First-principles data

PBEsol on HSE06 geometries predicts that a vacancy–beryllium defect pair (V_{Ga}–Be_{Ga}) in wurtzite gallium nitride [P6_3mc] (charge -2, spin 1, about C1 symmetry, nucleus: Ga with 4 N at 1.92 to 1.96 Å, 5.23 Å from the atom with the most spin) has a ⁶⁹Ga quadrupole coupling constant of 12.1 MHz and a local spin population from Voronoi analysis of -0.002 electrons.